Simulation summary

La4ZnGa3 (No. 139) / r2SCAN meta-GGA / states at the Fermi level per eV per atom of its element (La 5d): 1.09 / states at the Fermi level per eV per atom of its element (La 4f): 0.11 / states at the Fermi level per eV per atom of its element (Zn 3d): 0.014 / states at the Fermi level per eV per atom of its element (Ga 4s): 0.036 / states at the Fermi level per eV per atom of its element (Ga 4p): 0.49
LaCoF5 (No. 15) / r²SCAN+U / shear modulus: 24.8 GPa / Young's modulus: 67.4 GPa / Poisson ratio: 0.36 / density: 4.24 g/cm³ / hydrostatic bulk modulus: 79.9 GPa / universal anisotropy index: 6.6